First-principles data

amorphous In-Ga-Zn oxide (In:Ga:Zn = 2:1:1), O atom (bonded to 2 In and 1 Ga; 3.81 Å from the defect) at an O vacancy (charge 0; the missing O was bonded to 2 In and 1 Ga; nearest metals In at 1.6 Å, In at 1.8 Å, In at 2.7 Å, Ga at 2.8 Å and Ga at 3.4 Å) / LAK on r²SCAN geometries (remark: such values missed their lab check; a learned potential made the glass) / quadrupole coupling C_Q of ¹⁷O 4.20 MHz
amorphous-phase Ga2O3, O atom (neighbours Ga at 1.86 Å (which has 5 O), Ga at 1.87 Å (4 O), Ga at 1.90 Å (4 O); 2.38 Å from the defect) at an O vacancy holding one H (charge +1; as H on metal; the missing O was bonded to 4 Ga; nearest metals Ga at 1.8 Å, Ga at 2.1 Å, Ga at 2.2 Å, Ga at 2.3 Å and Ga at 3.4 Å) / r²SCAN (remark: such values missed their lab check; a learned potential made the glass) / quadrupole coupling C_Q of ¹⁷O 7.37 MHz / field-gradient asymmetry η 0.13
amorphous In-Ga-Zn oxide (In:Ga:Zn = 3:2:1), O atom (bonded to 2 In and 1 Ga at 1.83 to 2.11 Å), defect-free, quenched sample 2 / r²SCAN with semicore states (remark: such values missed their lab check; a learned potential made the glass) / quadrupole coupling C_Q of ¹⁷O 5.25 MHz
amorphous In-Ga-Zn oxide (In:Ga:Zn = 1:3:2), O atom (bonded to 1 In, 2 Ga and 1 Zn at 1.91 to 2.34 Å), defect-free, quenched sample 4 / r²SCAN (remark: such values missed their lab check; a learned potential made the glass; the sign means little, as η is near 1) / quadrupole coupling C_Q of ¹⁷O -2.04 MHz / field-gradient asymmetry η 0.98
amorphous multicomponent oxide with In, Ga and Zn cations in a mole ratio of 1:1:2, O atom (bonded to 1 Ga and 3 Zn; 3.68 Å from the defect) at an O vacancy holding two H (charge 0; as two H on metals; the missing O was bonded to 1 In, 1 Ga and 2 Zn; nearest metals In at 1.9 Å, Zn at 2.4 Å, Zn at 2.4 Å, Ga at 2.7 Å and Zn at 3.4 Å) / r²SCAN (remark: such values missed their lab check; a learned potential made the glass; includes a lasting rearrangement of the glass) / quadrupole coupling C_Q of ¹⁷O -2.24 MHz / field-gradient asymmetry η 0.59
low-density amorphous InGaZnO4 (5.24 g/cm³), O atom (bonded to 2 In and 2 Zn; 3.85 Å from the defect) at an O vacancy holding one H (charge -1; as H on metal; the missing O was bonded to 1 Ga and 2 Zn; nearest metals Zn at 1.6 Å, Ga at 1.7 Å, Zn at 2.1 Å, Zn at 2.8 Å and Zn at 3.7 Å) / r²SCAN (remark: such values missed their lab check; a learned potential made the glass; it may ionize in a larger cell; metals trap two of the electrons, and in HSE06 such forms are almost never as stable as charge +1; the sign means little, as η is near 1) / quadrupole coupling C_Q of ¹⁷O 1.42 MHz / field-gradient asymmetry η 0.97
Ga-Zn-O in the amorphous phase (Ga:Zn at. ratio 2:1), O atom (bonded to 2 Ga and 1 Zn at 1.84 to 1.97 Å), defect-free, melt-quenched sample 2 / r²SCAN with semicore states (remark: such values missed their lab check; a learned potential made the glass) / quadrupole coupling C_Q of ¹⁷O 5.29 MHz
amorphous multicomponent oxide with In, Ga and Zn cations in a mole ratio of 3:1:1, O atom (bonded to 1 In, 1 Ga and 2 Zn at 1.90 to 2.16 Å), defect-free, melt-quenched sample 1 / LAK on r²SCAN geometries (remark: such values missed their lab check; a learned potential made the glass) / quadrupole coupling C_Q of ¹⁷O 1.38 MHz
amorphous multicomponent oxide with In, Ga and Zn cations in a mole ratio of 2:1:2, O atom (neighbours Zn at 2.01 Å (which has 4 O), Zn at 2.03 Å (4 O), In at 2.14 Å (5 O), In at 2.31 Å (4 O); 2.43 Å from the defect) at an O vacancy (charge 0; the missing O was bonded to 3 In and 1 Ga; nearest metals Ga at 1.6 Å, In at 1.9 Å, In at 2.4 Å, In at 2.4 Å and Ga at 3.5 Å) / LAK on r²SCAN geometries (remark: such values missed their lab check; a learned potential made the glass) / quadrupole coupling C_Q of ¹⁷O -3.16 MHz / field-gradient asymmetry η 0.22
amorphous multicomponent oxide with In, Ga and Zn cations in a mole ratio of 4:2:3, O atom (bonded to 3 In and 1 Zn at 1.91 to 2.25 Å), defect-free, melt-quenched sample 6 / LAK on r²SCAN geometries (remark: such values missed their lab check; a learned potential made the glass) / quadrupole coupling C_Q of ¹⁷O 1.86 MHz
amorphous multicomponent oxide with In, Ga and Zn cations in a mole ratio of 5:1:3, O atom (bonded to 1 In, 1 Ga and 2 Zn; 3.08 Å from the defect) at an O vacancy holding one H (charge -1; as H on metal; the missing O was bonded to 1 Ga and 2 Zn; nearest metals Zn at 2.0 Å, Zn at 2.0 Å, Ga at 2.1 Å, In at 2.6 Å and Ga at 3.3 Å) / r²SCAN (remark: such values missed their lab check; a learned potential made the glass; metals trap two of the electrons, and in HSE06 such forms are almost never as stable as charge +1) / quadrupole coupling C_Q of ¹⁷O -4.53 MHz / field-gradient asymmetry η 0.61
amorphous multicomponent oxide with In, Ga and Zn cations in a mole ratio of 1:3:6, O atom (bonded to 1 Ga and 3 Zn; 3.28 Å from the defect) at an O vacancy (charge 0; the missing O was bonded to 4 Zn; nearest metals Zn at 1.6 Å, Zn at 1.7 Å, Zn at 1.8 Å, Zn at 1.9 Å and Zn at 2.7 Å) / r²SCAN (remark: such values missed their lab check; a learned potential made the glass) / quadrupole coupling C_Q of ¹⁷O -2.55 MHz / field-gradient asymmetry η 0.48
amorphous In-Ga-Zn oxide (In:Ga:Zn = 2:2:1), O atom (bonded to 3 In and 1 Ga; 2.68 Å from the defect) at interstitial H (charge -1; as H on metal; nearest metals Ga at 1.8 Å, In at 2.0 Å, In at 2.7 Å, In at 3.0 Å and Ga at 3.0 Å) / HSE06 on r²SCAN geometries (remark: such values missed their lab check; a learned potential made the glass; usually not the lowest form at this charge) / quadrupole coupling C_Q of ¹⁷O 3.58 MHz
In-Ga-O in the amorphous phase (In:Ga at. ratio 1:5), O atom (bonded to 1 In and 2 Ga; 3.70 Å from the defect) at an O vacancy holding one H (charge +1; as H on metal; the missing O was bonded to 1 In and 3 Ga; nearest metals Ga at 2.0 Å, In at 2.3 Å, Ga at 2.4 Å, Ga at 2.9 Å and In at 3.6 Å) / HSE06 on r²SCAN geometries (remark: such values missed their lab check; a learned potential made the glass) / quadrupole coupling C_Q of ¹⁷O 5.93 MHz
amorphous multicomponent oxide with In, Ga and Zn cations in a mole ratio of 1:4:1, O atom (bonded to 1 In, 2 Ga and 1 Zn at 2.00 to 2.25 Å), defect-free, melt-quenched sample 2 / r²SCAN (remark: such values missed their lab check; a learned potential made the glass) / quadrupole coupling C_Q of ¹⁷O -4.19 MHz / field-gradient asymmetry η 0.87
amorphous multicomponent oxide with In, Ga and Zn cations in a mole ratio of 5:1:6, O atom (bonded to 2 In and 2 Zn; 3.01 Å from the defect) at interstitial H (charge -1; as H on metal; nearest metals In at 1.8 Å, Zn at 2.2 Å, Zn at 2.5 Å, Zn at 3.2 Å and In at 3.3 Å) / LAK on r²SCAN geometries (remark: such values missed their lab check; a learned potential made the glass; usually not the lowest form at this charge) / quadrupole coupling C_Q of ¹⁷O 2.50 MHz
In-Ga-O in the amorphous phase (In:Ga at. ratio 1:1), O atom (bonded to 1 In and 2 Ga; 2.90 Å from the defect) at an O vacancy (charge 0; the missing O was bonded to 1 In and 2 Ga; nearest metals Ga at 1.4 Å, Ga at 1.6 Å, In at 2.6 Å, In at 3.8 Å and In at 3.9 Å) / LAK on r²SCAN geometries (remark: such values missed their lab check; a learned potential made the glass) / quadrupole coupling C_Q of ¹⁷O 4.35 MHz
In-Zn-O in the amorphous phase (In:Zn at. ratio 1:3), O atom (bonded to 1 In and 3 Zn; 3.13 Å from the defect) at interstitial H (charge -1; as H on metal; nearest metals Zn at 1.7 Å, In at 1.9 Å, Zn at 2.6 Å, Zn at 2.8 Å and Zn at 3.2 Å) / HSE06 on r²SCAN geometries (remark: such values missed their lab check; a learned potential made the glass; usually not the lowest form at this charge; the sign means little, as η is near 1) / quadrupole coupling C_Q of ¹⁷O 1.50 MHz
amorphous multicomponent oxide with In, Ga and Zn cations in a mole ratio of 4:1:1, O atom (bonded to 4 In at 2.13 to 2.37 Å), defect-free, melt-quenched sample 2 / r²SCAN (remark: such values missed their lab check; a learned potential made the glass) / quadrupole coupling C_Q of ¹⁷O -2.60 MHz / field-gradient asymmetry η 0.48
Ga-Zn-O in the amorphous phase (Ga:Zn at. ratio 5:1), O atom (bonded to 3 Ga; 2.34 Å from the defect) at interstitial H (charge -1; as a hydroxyl; nearest metals Ga at 2.3 Å, Ga at 2.4 Å, Ga at 2.4 Å, Ga at 2.9 Å and Ga at 3.0 Å) / LAK on r²SCAN geometries (remark: such values missed their lab check; a learned potential made the glass; metals trap two of the electrons, and in HSE06 such forms are almost never as stable as charge +1) / quadrupole coupling C_Q of ¹⁷O 5.31 MHz
amorphous multicomponent oxide with In, Ga and Zn cations in a mole ratio of 3:1:2, O atom (bonded to 2 In and 2 Zn at 1.93 to 2.14 Å), defect-free, melt-quenched sample 5 / r²SCAN (remark: such values missed their lab check; a learned potential made the glass) / quadrupole coupling C_Q of ¹⁷O 2.17 MHz / field-gradient asymmetry η 0.33
amorphous multicomponent oxide with In, Ga and Zn cations in a mole ratio of 10:1:1, O atom (bonded to 3 In and 1 Ga; 2.72 Å from the defect) at interstitial H (charge -1; as a hydroxyl; nearest metals In at 2.6 Å, Ga at 2.6 Å, Ga at 2.8 Å, In at 2.8 Å and In at 3.1 Å) / HSE06 on r²SCAN geometries (remark: such values missed their lab check; a learned potential made the glass; it may ionize in a larger cell; metals trap two of the electrons, and in HSE06 such forms are almost never as stable as charge +1; includes a lasting rearrangement of the glass) / quadrupole coupling C_Q of ¹⁷O -2.59 MHz
amorphous multicomponent oxide with In, Ga and Zn cations in a mole ratio of 2:3:1, O atom (bonded to 2 Ga and 1 Zn; 1.96 Å from the defect) at an O vacancy holding one H (charge +1; as H on metal; the missing O was bonded to 1 In, 2 Ga and 1 Zn; nearest metals Ga at 2.0 Å, Ga at 2.2 Å, Zn at 2.2 Å, In at 2.6 Å and Ga at 2.9 Å) / r²SCAN (remark: such values missed their lab check; a learned potential made the glass; includes a lasting rearrangement of the glass; the sign means little, as η is near 1) / quadrupole coupling C_Q of ¹⁷O 4.90 MHz / field-gradient asymmetry η 0.95
amorphous In2O3, O atom (bonded to 4 In; 3.37 Å from the defect) at an O vacancy holding one H (charge +1; as H on metal; the missing O was bonded to 4 In; nearest metals In at 2.2 Å, In at 2.2 Å, In at 2.4 Å, In at 2.6 Å and In at 3.6 Å) / HSE06 on r²SCAN geometries (remark: such values missed their lab check; a learned potential made the glass; includes a lasting rearrangement of the glass) / quadrupole coupling C_Q of ¹⁷O -1.80 MHz